Simulation summary

Compound & Space group & Functional & Result & observed \\
\hline
Zr2Ni2AlSb & I-42d & r2SCAN shifted to the HSE06 gap & n(E ⊥ c) at 589 nm 4.56; refractive index at 589 nm for light polarized along c 4.97 & - \\
Br6 Cd1 Pu1 Rb1 & P3̄1c & r2SCAN+rVV10 shifted to the HSE06 gap & n(E ⊥ c) at 589 nm 1.75; refractive index at 589 nm for light polarized along c 1.72 & - \\
C₁₈H₂₀B₂F₆MnN₁₂Sb & P1̄ & r2SCAN+rVV10 shifted to the HSE06 gap & RI at 589 nm (vibration direction 39° from b) 1.63; n(589 nm) at 29° from the a axis 1.64; refractive index at 589 nm at 30° to the c axis 1.76 & - \\
Li6 O7 Pt2 & P1̄ & r2SCAN shifted to the HSE06 gap & refractive index at 589 nm at 14° to the c axis 2.16; RI at 589 nm (vibration direction 40° from b) 2.26; n(589 nm) at 47° from the a axis 2.40 & - \\
As3 Ba8 Cl4 P1 & R3̄m & r2SCAN+rVV10 shifted to the HSE06 gap & n(E ⊥ c) at 589 nm 2.69; refractive index at 589 nm for light polarized along c 2.72 & - \\
Be1 Hg1 Te2 & Pna2₁ & r2SCAN+rVV10 shifted to the HSE06 gap & refractive index at 589 nm for light polarized along a 3.35; refractive index along the b axis at 589 nm 3.58; refractive index at 589 nm for light polarized along c 3.55 & - \\
Ag1 Dy1 Se2 & I4₁md & r2SCAN shifted to the HSE06 gap & n(E ⊥ c) at 589 nm 3.09; refractive index at 589 nm for light polarized along c 2.93 & - \\
C₁₈H₁₆O₄ & P1̄ & r2SCAN+rVV10 shifted to the HSE06 gap & n(589 nm) at 49° from the a axis 1.58; n(589 nm) at 43° from the a axis 1.92; refractive index at 589 nm at 29° to the c axis 1.96 & - \\
C1 F1 Fr1 O3 Pb1 & P6̄m2 & r2SCAN shifted to the HSE06 gap+SOC & n(E ⊥ c) at 589 nm 1.92; refractive index at 589 nm for light polarized along c 1.78 & - \\
O4 Rb4 Rh1 & I4/m & r2SCAN shifted to the HSE06 gap & n(E ⊥ c) at 589 nm 2.15; refractive index at 589 nm for light polarized along c 1.73 & - \\
Ag1 Br4 Co1 Na1 & I4̄ & r2SCAN+U+rVV10 shifted to the HSE06 gap & n(E ⊥ c) at 589 nm 1.88; refractive index at 589 nm for light polarized along c 1.79 & - \\
K2TaF7 & Pnma & r2SCAN shifted to the HSE06 gap & refractive index at 589 nm for light polarized along a 1.45; refractive index along the b axis at 589 nm 1.47; refractive index at 589 nm for light polarized along c 1.47 & K2TaF7 (P21/c): refractive index 1.417 (single crystal, at 589 nm, middle principal value), refractive index 1.418 (single crystal, at 589 nm, greatest principal value) \\
AgCdTeBr & R3m & r2SCAN+rVV10 shifted to the HSE06 gap & n(E ⊥ c) at 589 nm 2.58; refractive index at 589 nm for light polarized along c 2.57 & - \\
F6 In1 Mo1 Pb1 & P3̄1c & r2SCAN+U shifted to the HSE06 gap & n(E ⊥ c) at 589 nm 1.89; refractive index at 589 nm for light polarized along c 1.87 & - \\
Ag1 F2 & Pbcn & r2SCAN+rVV10 shifted to the HSE06 gap & refractive index at 589 nm for light polarized along a 1.95; refractive index along the b axis at 589 nm 2.38; refractive index at 589 nm for light polarized along c 3.13 & - \\
Bi2O3 & P21/c & r2SCAN shifted to the HSE06 gap & n(589 nm) at 19° from the a axis 2.41; refractive index at 589 nm at 31° to the c axis 2.45; refractive index along the b axis at 589 nm 2.51 & Bi2O3 (monoclinic, P21/c): refractive index 2.45 (at 589 nm, only one index listed) \\
Mo4 O15 Pr2 & P1̄ & r2SCAN shifted to the HSE06 gap & n(589 nm) at 26° from the a axis 2.04; refractive index at 589 nm at 40° to the c axis 2.08; RI at 589 nm (vibration direction 46° from b) 2.10 & - \\
Li3Sc3TcO8 & R-3m & r2SCAN shifted to the HSE06 gap & n(E ⊥ c) at 589 nm 2.09; refractive index at 589 nm for light polarized along c 1.90 & - \\
C₂₀H₁₅BrO₃S & P2₁ & r2SCAN+rVV10 shifted to the HSE06 gap & refractive index along the b axis at 589 nm 1.74; n(589 nm) at 9° from the a axis 1.84; n(589 nm) nearly ⊥ ab 2.07 & - \\
HgMoO4 & C2/c & r2SCAN shifted to the HSE06 gap & refractive index along the b axis at 589 nm 2.21; refractive index at 589 nm for light polarized along c 2.26; RI (589 nm, ⊥ bc plane) 2.54 & - \\
WP4O12 & C2/c & r2SCAN+U shifted to the HSE06 gap & refractive index at 589 nm at 50° to the c axis 1.68; refractive index along the b axis at 589 nm 1.71; n(589 nm) at 24° from the a axis 1.75 & - \\
Na3 Pu2 Sb1 Te6 & C2/m & r2SCAN+rVV10 shifted to the HSE06 gap & refractive index at 589 nm normal to the ab plane 2.87; refractive index at 589 nm for light polarized along a 3.49; refractive index along the b axis at 589 nm 3.54 & - \\
Mg(BC4N4)2·2H2O & I-42d & r2SCAN+rVV10 shifted to the HSE06 gap & n(E ⊥ c) at 589 nm 1.58; refractive index at 589 nm for light polarized along c 1.57 & - \\
C₂H₆S₂ & P2₁/c & r2SCAN+rVV10 shifted to the HSE06 gap & n(589 nm) at 11° from the a axis 1.70; refractive index along the b axis at 589 nm 1.82; refractive index at 589 nm at 17° to the c axis 1.86 & - \\